At the r2SCAN level, a (102)-oriented surface of GdZnAsO (P4/nmm) (ZnO-terminated, with As beneath) shows a moment within spheres of topmost atoms (Gd) of 6.83 μB. According to r²SCAN+U, the (01-12) surface of Cr2(SO4)3 (R-3) (ending in O over O and O) has a moment within spheres of topmost atoms (Cr) of 2.37 μB.